Simulation summary

crystal & symmetry & case & functional & computed bandgap [eV] \\
\hline
Bi2O2Se (bismuth oxyselenide) & I4/mmm & +4.5% strain along the [001] axis, no transverse cell relaxation & HSE06@PBE & 1.20 \\